First-principles data

diamond cubic Si [Fd-3m, cubic], Fᵢ-Se_{Si} pair; DFT-HSE06; E_bind (positive means attraction) for (Se_{Si}–Fᵢ)[+] formed from Se_{Si}[0] + Fᵢ[+]: 1.57 eV; E_bind (positive means attraction) for (Se_{Si}–Fᵢ)[0] formed from Se_{Si}[+] + Fᵢ[-]: 1.19 eV